Crystal & Symmetry & Method & Energy of formation [eV per atom] \\
\hline
cadmium zinc sulfide CdZn4S5 & P3m1, trigonal & r2SCAN+rVV10 & -0.9 \\